SrPd₃ in Pm3̄m | r2SCAN | density: 9.09 g/cm³ | energy above competing phases: 169 meV/atom | cohesive energy: 3.89 eV/atom | states at Fermi level: 0.66 per eV per atom
ScNi4Ga2 in P42/mnm | PBE | density: 7.28 g/cm³ | energy above competing phases: 56 meV/atom | cohesive energy: 4.48 eV/atom | states at Fermi level: 0.66 per eV per atom
Y2ZnS4 in Fd-3m | r2SCAN | density: 3.73 g/cm³ | energy above competing phases: 59 meV/atom | cohesive energy: 5.02 eV/atom
CsSrH₃ in Pm3̄m | r2SCAN | density: 3.22 g/cm³ | energy above competing phases: 23 meV/atom | cohesive energy: 2.38 eV/atom
CsCuO in Cmcm | r²SCAN+rVV10 | density: 4.67 g/cm³ | energy above competing phases: -50 meV/atom | cohesive energy: 3.68 eV/atom
RhTeI in C2/m | r²SCAN+rVV10 | density: 7.09 g/cm³ | energy above competing phases: -12 meV/atom | cohesive energy: 3.68 eV/atom
Pr₂Co₂B₂Cl in P4̄m2 | r2SCAN | density: 6.18 g/cm³ | states at Fermi level: 0.423 per eV per atom
Na2SnTeO6 in P21/c | r²SCAN+rVV10 | density: 5.70 g/cm³ | energy above competing phases: 28 meV/atom | cohesive energy: 4.24 eV/atom
GdLuAl₂O₆ in Pmn2₁ | r2SCAN | density: 7.88 g/cm³ | energy above competing phases: 11 meV/atom | cohesive energy: 6.85 eV/atom
calcite calcium carbonate | r2SCAN | density: 2.71 g/cm³ | energy above competing phases: -223 meV/atom | cohesive energy: 6.08 eV/atom; vs experimental value: density = 2.71 g/cm³ (trigonal (marble)), cohesive energy = 2850 kJ/mol (standard enthalpy of atomisation)
K3TeCl in Pnma | r²SCAN+rVV10 | density: 2.44 g/cm³ | energy above competing phases: 39 meV/atom | cohesive energy: 2.92 eV/atom
rhombohedral yttrium oxide chloride | r²SCAN+D4 | density: 4.00 g/cm³ | energy above competing phases: -106 meV/atom
AgCd3Te4 in P-43m | PBE | density: 5.65 g/cm³ | energy above competing phases: 50 meV/atom | cohesive energy: 2.11 eV/atom | states at Fermi level: 0.56 per eV per atom
BeGa₂Te₄ in I4̄ | r²SCAN+rVV10 | density: 5.52 g/cm³ | energy above competing phases: -8 meV/atom | cohesive energy: 3.26 eV/atom
MgMo2O7 in P21 | r2SCAN | density: 3.17 g/cm³ | energy above competing phases: 41 meV/atom | cohesive energy: 5.57 eV/atom
bismuth cobaltate (BiCoO₃) in P2₁/m | r²SCAN+U | density: 8.46 g/cm³ | energy above competing phases: 21 meV/atom